Simulation summary

| formula | space group | expt. | method | remark | formation energy [eV/atom] |
|---|---|---|---|---|---|
| Y2S2Te | P-3m1 | - | DFT (LDA) | - | -2.0 |
| MoNiGe | P-6m2 | - | DFT-r2SCAN | - | 0.0 |
| RbICl | P-1 | - | N12 | doubtful: it includes the strain energy of another functional's geometry | -1.3 |
| Ba3Pd3Zn3GaSi2 | Cm | - | PET-OMAD-S (machine-learned potential) | - | -0.5 |
| Zn2SiO4 (zinc silicate) | I-42m | Zn2SiO4 (R-3): formation enthalpy -1636.7 kJ/mol, or -2.4233 eV/atom (298 K) | DFT-HSE06 | doubtful: it includes the strain energy of another functional's geometry | -2.2 |
| Hg2CuTi-type Ti2CoGa | - | - | OFR2 | - | -0.3 |
| ordered AgAlS0.5Se1.5 | C2 | - | DFT-r2SCAN | - | -0.8 |
| Cd6SSeTe4 | P3m1 | - | vdW-DF-cx | doubtful: it includes the strain energy of another functional's geometry | -0.3 |
| LuFCl2 | C2/c | - | DFT-PBEsol | - | -2.9 |
| Sr2V2O7 (strontium pyrovanadate) | C2/m | - | r2SCAN+D3(BJ) | - | -3.0 |
| HfV3C4 | Pmm2 | - | DFT-HSE06 | - | -0.1 |
| RuAg | P3m1 | - | DFT-HSE06 | doubtful: it includes the strain energy of another functional's geometry | 0.4 |